Computed values

r2SCAN gives Sr3Cu2Zn2As4 in P-3m1 (+2.4% biaxial strain in the (0001) plane) a cell volume per atom of 23.2 A^3/atom.
PBEsol gives CoTa in Pmma, No. 51 a cell volume per atom of 13.7 A^3/atom.
optB86b-vdW predicts that Na2MgH4 in I4/mmm has a cell volume per atom of 12.3 A^3/atom.
HSE06 gives As₃Na₂Pb₄Rb₂Sb in Cm, No. 8 a cell volume per atom of 33.4 A^3/atom.